reconstructed F-terminated a-SiO2 surface, one impact of a neutral 25 eV Xe atom, incident along the normal, aimed at a point 0.1 Å from the highest Si atom, on a line that passes 0.89 Å from F 0.8 Å above the top and 0.10 Å from Si 0.4 Å below the top, slab at 0 K; r²SCAN molecular dynamics (remark: not checked against measurements; the total energy wasn't well conserved; one trajectory, not a mean; a learned potential made the glass); kinetic energy of the reflected Xe: 0.53 eV; share of its energy that the reflected Xe keeps: 2.1 %